First-principles data

LAK on r²SCAN geometries gives an O atom (bonded to 1 In, 2 Ga and 1 Zn; 3.01 Å from the defect) at an O vacancy holding one H (charge +1; as H on metal; the missing O was bonded to 2 Ga and 2 Zn; nearest metals Zn at 1.8 Å, Ga at 1.9 Å, Ga at 2.4 Å, Zn at 2.4 Å and Ga at 3.5 Å) in non-crystalline In–Ga–Zn oxide with [In]:[Ga]:[Zn] = 1:3:6 (remark: such values missed their lab check; a learned potential made the glass) a ¹⁷O QCC (C_Q) of -1.59 MHz. LAK on r²SCAN geometries predicts that an O atom (bonded to 1 Ga and 2 Zn; to 1 In, 1 Ga and 2 Zn without the defect; 3.09 Å from the defect) at an O vacancy holding two H (charge +2; as one H on metal and a hydroxyl; the missing O was bonded to 3 In and 1 Zn; nearest metals Zn at 1.9 Å, In at 2.1 Å, In at 2.2 Å, Ga at 3.7 Å and In at 3.8 Å) in non-crystalline In–Ga–Zn oxide with [In]:[Ga]:[Zn] = 2:1:2 (remark: such values missed their lab check; a learned potential made the glass; the sign means little, as η is near 1) has a ¹⁷O QCC (C_Q) of -2.16 MHz. LAK on r²SCAN geometries predicts that an O atom (bonded to 2 In and 2 Ga at 1.88 to 2.49 Å) in non-crystalline In–Ga–Zn oxide with [In]:[Ga]:[Zn] = 3:2:1 (quenched structure 3, no defects) (remark: such values missed their lab check; a learned potential made the glass) has a ¹⁷O QCC (C_Q) of 4.75 MHz. r²SCAN with semicore states predicts that an O atom (bonded to 3 In and 1 Zn at 2.05 to 2.40 Å) in amorphous In-Ga-Zn oxide (In:Ga:Zn = 5:1:3) (defect-free, quenched sample 5) (remark: such values missed their lab check; a learned potential made the glass; the sign means little, as η is near 1) has a ¹⁷O QCC (C_Q) of 1.87 MHz. LAK on r²SCAN geometries predicts that an O atom (bonded to 3 Ga at 1.86 to 1.93 Å) in non-crystalline In–Ga–Zn oxide with [In]:[Ga]:[Zn] = 2:3:1 (quenched structure 4, no defects) (remark: such values missed their lab check; a learned potential made the glass) has a ¹⁷O QCC (C_Q) of 5.42 MHz. LAK on r²SCAN geometries predicts that an O atom (bonded to 2 In and 1 Ga; to 3 In and 1 Ga without the defect; 1.81 Å from the defect) at interstitial H (charge -1; as a hydroxyl; nearest metals In at 2.4 Å, In at 2.5 Å, In at 2.5 Å, In at 2.9 Å and Ga at 3.2 Å) in amorphous In-Ga oxide (In:Ga = 2:1) (remark: such values missed their lab check; a learned potential made the glass; it may ionize in a larger cell; metals trap two of the electrons, and in HSE06 such forms are almost never as stable as charge +1; includes a lasting rearrangement of the glass) has a ¹⁷O QCC (C_Q) of 3.91 MHz. r²SCAN with semicore states gives an O atom (bonded to 4 In at 2.13 to 2.44 Å) in a-InZnO (In:Zn = 5:1) (quenched structure 7, no defects) (remark: such values missed their lab check; a learned potential made the glass) a ¹⁷O QCC (C_Q) of 2.13 MHz. LAK on r²SCAN geometries predicts that an O atom (bonded to 3 Ga at 1.87 to 2.05 Å) in a-InGaO (In:Ga = 1:5) (quenched structure 8, no defects) (remark: such values missed their lab check; a learned potential made the glass) has a ¹⁷O QCC (C_Q) of 4.39 MHz.